DFT results

We ran LAK on r2SCAN geometries on an O atom (bonded to 4 In at 2.10 to 2.33 Å) in amorphous InGaZnO4 of low density (5.53 g/cm³) (defect-free, quenched sample 8) (remark: such values missed their lab check; a learned potential made the glass) and found that its C_Q(¹⁷O) is 2.09 MHz.
When an O atom (bonded to 2 In and 1 Zn at 1.91 to 2.05 Å) in a-InZnO (In:Zn = 1:1) (defect-free, quenched sample 1) is calculated with HSE06 on r2SCAN geometries (remark: such values missed their lab check; a learned potential made the glass), the C_Q(¹⁷O) is 5.49 MHz.
When an O atom (bonded to 2 In and 1 Ga at 1.86 to 2.15 Å) in In-Ga-Zn oxide (amorphous, 1:4:1 metal atomic ratio) (defect-free, quenched sample 1) is calculated with r2SCAN with semicore states (remark: such values missed their lab check; a learned potential made the glass), the C_Q(¹⁷O) is 5.09 MHz.
We ran LAK on r2SCAN geometries on an O atom (bonded to 3 In and 1 Ga at 1.94 to 2.30 Å) in In-Ga-Zn oxide (amorphous, 3:1:1 metal atomic ratio) (defect-free, quenched sample 2) (remark: such values missed their lab check; a learned potential made the glass) and found that its C_Q(¹⁷O) is 2.09 MHz.
When an O atom (bonded to 3 In and 1 Ga; 3.22 Å from the defect) at an O vacancy (charge 0; the missing O was bonded to 3 In; nearest metals In at 1.7 Å, In at 1.9 Å, In at 2.6 Å, Ga at 3.4 Å and Ga at 3.5 Å) in a-InGaO (In:Ga = 1:1) is calculated with HSE06 on r2SCAN geometries (remark: such values missed their lab check; a learned potential made the glass), the C_Q(¹⁷O) is 1.01 MHz.
We ran LAK on r2SCAN geometries on an O atom (of a hydroxyl; neighbours Ga at 1.93 Å (which has 5 O), In at 2.33 Å (4 O); H at 0.975 Å; 0.98 Å from the defect) at interstitial H (charge -1; as a hydroxyl; nearest metals Ga at 2.5 Å, Ga at 2.6 Å, Zn at 2.6 Å, In at 2.8 Å and Ga at 2.8 Å) in amorphous In-Ga-Zn oxide (In:Ga:Zn = 1:2:1) (remark: such values missed their lab check; a learned potential made the glass; it may ionize in a larger cell; metals trap two of the electrons, and in HSE06 such forms are almost never as stable as charge +1) and found that its C_Q(¹⁷O) is -6.29 MHz and its electric field gradient asymmetry parameter is 0.47.
When an O atom (bonded to 2 In and 1 Ga at 1.83 to 2.16 Å) (the higher in coupling of 2 such) in a-InGaO (In:Ga = 3:1) (defect-free, quenched sample 4) is calculated with LAK on r2SCAN geometries (remark: such values missed their lab check; a learned potential made the glass), the C_Q(¹⁷O) is 5.35 MHz.
We ran r²SCAN on an O atom (bonded to 2 Ga and 1 Zn; 3.94 Å from the defect) at an O vacancy holding one H (charge -1; as H on metal; the missing O was bonded to 3 Ga; nearest metals Ga at 1.4 Å, Ga at 1.6 Å, Ga at 2.2 Å, Ga at 3.4 Å and Zn at 3.4 Å) in a-GaZnO (Ga:Zn = 2:1) (remark: such values missed their lab check; a learned potential made the glass; metals trap two of the electrons, and in HSE06 such forms are almost never as stable as charge +1; the sign means little, as η is near 1) and found that its C_Q(¹⁷O) is 4.04 MHz and its electric field gradient asymmetry parameter is 0.96.
We ran r²SCAN on an O atom (bonded to 4 Zn at 1.90 to 2.03 Å) in In-Ga-Zn oxide (amorphous, 1:3:6 metal atomic ratio) (defect-free, quenched sample 4) (remark: such values missed their lab check; a learned potential made the glass) and found that its C_Q(¹⁷O) is -2.45 MHz and its electric field gradient asymmetry parameter is 0.65.
When an O atom (bonded to 3 In and 1 Zn at 1.96 to 2.31 Å) in In-Ga-Zn oxide (amorphous, 3:1:2 metal atomic ratio) (defect-free, quenched sample 6) is calculated with HSE06 on r2SCAN geometries (remark: such values missed their lab check; a learned potential made the glass), the C_Q(¹⁷O) is 2.53 MHz.
We ran LAK on r2SCAN geometries on an O atom (bonded to 2 In, 1 Ga and 1 Zn; 2.95 Å from the defect) at an O vacancy (charge +2; the missing O was bonded to 2 In and 1 Zn; nearest metals Zn at 2.2 Å, In at 2.3 Å, In at 2.7 Å, Zn at 3.2 Å and In at 3.3 Å) in amorphous In-Ga-Zn oxide (In:Ga:Zn = 5:1:3) (remark: such values missed their lab check; a learned potential made the glass) and found that its C_Q(¹⁷O) is 2.69 MHz.
We ran r²SCAN on an O atom (bonded to 1 Ga and 3 Zn; 3.92 Å from the defect) at interstitial H (charge -1; as H on metal; nearest metals Zn at 1.7 Å, Zn at 1.7 Å, Zn at 2.8 Å, Ga at 2.8 Å and Zn at 3.1 Å) in a-GaZnO (Ga:Zn = 1:2) (remark: such values missed their lab check; a learned potential made the glass; usually not the lowest form at this charge; the sign means little, as η is near 1) and found that its C_Q(¹⁷O) is -2.41 MHz and its electric field gradient asymmetry parameter is 0.95.
We ran HSE06 on r2SCAN geometries on an O atom (bonded to 4 Zn; 3.67 Å from the defect) at interstitial H (charge -1; as a hydroxyl; nearest metals Zn at 2.2 Å, Zn at 2.3 Å, In at 2.5 Å, Zn at 2.7 Å and Zn at 2.9 Å) in In-Ga-Zn oxide (amorphous, 1:1:4 metal atomic ratio) (remark: such values missed their lab check; a learned potential made the glass; metals trap two of the electrons, and in HSE06 such forms are almost never as stable as charge +1; includes a lasting rearrangement of the glass; the sign means little, as η is near 1) and found that its C_Q(¹⁷O) is 2.54 MHz.
We ran HSE06 on r2SCAN geometries on an O atom (bonded to 2 In, 1 Ga and 1 Zn; 2.52 Å from the defect) at an O vacancy holding one H (charge +1; as H on metal; the missing O was bonded to 1 In, 1 Ga and 2 Zn; nearest metals Zn at 2.0 Å, Zn at 2.0 Å, Ga at 2.2 Å, In at 2.9 Å and Zn at 3.1 Å) in amorphous In-Ga-Zn oxide (In:Ga:Zn = 2:1:2) (remark: such values missed their lab check; a learned potential made the glass; includes a lasting rearrangement of the glass) and found that its C_Q(¹⁷O) is 2.97 MHz.
When an O atom (bonded to 3 In and 1 Zn; 2.93 Å from the defect) at an O vacancy (charge 0; the missing O was bonded to 2 In and 3 Zn; nearest metals Zn at 2.0 Å, In at 2.0 Å, Zn at 2.1 Å, In at 2.2 Å and Zn at 2.5 Å) in a-InZnO (In:Zn = 1:2) is calculated with r²SCAN (remark: such values missed their lab check; a learned potential made the glass; it may ionize in a larger cell), the C_Q(¹⁷O) is -2.23 MHz and the electric field gradient asymmetry parameter is 0.80.
When an O atom (bonded to 2 In and 1 Ga; 2.67 Å from the defect) at interstitial H (charge -1; as H on metal; nearest metals In at 1.8 Å, In at 1.9 Å, Ga at 3.1 Å, Ga at 3.3 Å and In at 3.3 Å) in In-Ga-Zn oxide (amorphous, 10:1:1 metal atomic ratio) is calculated with LAK on r2SCAN geometries (remark: such values missed their lab check; a learned potential made the glass; usually not the lowest form at this charge; includes a lasting rearrangement of the glass), the C_Q(¹⁷O) is 4.29 MHz.
We ran r²SCAN on an O atom (bonded to 4 In; 3.02 Å from the defect) at an O vacancy holding one H (charge +1; as H on metal; the missing O was bonded to 3 In; nearest metals In at 2.1 Å, In at 2.3 Å, In at 3.1 Å, In at 3.7 Å and In at 3.9 Å) in In2O3 (amorphous) (remark: such values missed their lab check; a learned potential made the glass; includes a lasting rearrangement of the glass) and found that its C_Q(¹⁷O) is 1.78 MHz and its electric field gradient asymmetry parameter is 0.81.
We ran HSE06 on r2SCAN geometries on an O atom (bonded to 1 Ga and 3 Zn; 2.80 Å from the defect) at an O vacancy holding two H (charge 0; as two H on metals; the missing O was bonded to 4 Zn; nearest metals Zn at 1.7 Å, Zn at 1.8 Å, Zn at 2.8 Å, Zn at 2.9 Å and Zn at 3.7 Å) in a-GaZnO (Ga:Zn = 1:5) (remark: such values missed their lab check; a learned potential made the glass) and found that its C_Q(¹⁷O) is 2.48 MHz.
When an O atom (bonded to 3 In and 1 Zn; 3.88 Å from the defect) at an O vacancy holding one H (charge +1; as H on metal; the missing O was bonded to 4 In; nearest metals In at 2.2 Å, In at 2.3 Å, In at 2.5 Å, In at 2.7 Å and Zn at 2.9 Å) in a-InZnO (In:Zn = 5:1) is calculated with LAK on r2SCAN geometries (remark: such values missed their lab check; a learned potential made the glass; the sign means little, as η is near 1), the C_Q(¹⁷O) is 2.33 MHz.
We ran r²SCAN on an O atom (bonded to 2 In and 1 Ga; 2.80 Å from the defect) at interstitial H (charge -1; as H on metal; nearest metals In at 1.9 Å, In at 1.9 Å, In at 2.8 Å, In at 3.0 Å and In at 3.3 Å) in amorphous In-Ga oxide (In:Ga = 2:1) (remark: such values missed their lab check; a learned potential made the glass; usually not the lowest form at this charge; includes a lasting rearrangement of the glass) and found that its C_Q(¹⁷O) is 3.54 MHz and its electric field gradient asymmetry parameter is 0.56.
When an O atom (bonded to 3 In and 1 Zn; 3.34 Å from the defect) at interstitial H (charge -1; as a hydroxyl; nearest metals In at 2.5 Å, Zn at 2.7 Å, In at 2.8 Å, In at 2.8 Å and In at 3.1 Å) in In-Ga-Zn oxide (amorphous, 2:1:3 metal atomic ratio) is calculated with HSE06 on r2SCAN geometries (remark: such values missed their lab check; a learned potential made the glass; it may ionize in a larger cell; metals trap two of the electrons, and in HSE06 such forms are almost never as stable as charge +1; includes a lasting rearrangement of the glass), the C_Q(¹⁷O) is -4.25 MHz.
We ran r2SCAN with semicore states on an O atom (bonded to 4 In at 2.10 to 2.26 Å) in In-Ga-Zn oxide (amorphous, 2:1:1 metal atomic ratio) (defect-free, quenched sample 5) (remark: such values missed their lab check; a learned potential made the glass; the sign means little, as η is near 1) and found that its C_Q(¹⁷O) is 1.84 MHz.
We ran r²SCAN on an O atom (bonded to 3 Ga; 3.63 Å from the defect) at an O vacancy holding one H (charge +1; as H on metal; the missing O was bonded to 1 In, 2 Ga and 1 Zn; nearest metals Ga at 2.0 Å, Ga at 2.2 Å, Zn at 2.2 Å, In at 2.6 Å and Ga at 2.9 Å) in In-Ga-Zn oxide (amorphous, 2:3:1 metal atomic ratio) (remark: such values missed their lab check; a learned potential made the glass; includes a lasting rearrangement of the glass) and found that its C_Q(¹⁷O) is 4.92 MHz and its electric field gradient asymmetry parameter is 0.73.
We ran LAK on r2SCAN geometries on an O atom (bonded to 3 In; 2.97 Å from the defect) at interstitial H (charge -1; as a hydroxyl; nearest metals In at 2.6 Å, In at 2.6 Å, In at 2.7 Å, Ga at 2.8 Å and In at 2.8 Å) in In-Ga-Zn oxide (amorphous, 2:2:1 metal atomic ratio) (remark: such values missed their lab check; a learned potential made the glass; it may ionize in a larger cell; metals trap two of the electrons, and in HSE06 such forms are almost never as stable as charge +1) and found that its C_Q(¹⁷O) is 3.85 MHz.